DFT results

With DFT (PBEsol), we obtain for Li2BaSiS4 in I-42m an elastic Debye temperature of 332.7 K.